[RPBE on r²SCAN geometries] V substituted at the Ru position in non-crystalline Ru46W28N26, mean over sites (remark: not checked against measurements; a learned potential made the glass; other atoms move most in some hops; some hops don't start from their lowest state; only 2 sites gave a value; sites were chosen for an easy hop of the host's atom): hopping barrier to a neighbouring vacant Ru site = 0.35 eV
[PBEsol on r²SCAN geometries] Na substituted at the Ru position in non-crystalline Ru50Ti50, mean over sites (remark: not checked against measurements; a learned potential made the glass; some hops end in hardly any well; only 1 site gave a value; sites were chosen for an easy hop of the host's atom): hopping barrier to a neighbouring vacant Ru site = 0.07 eV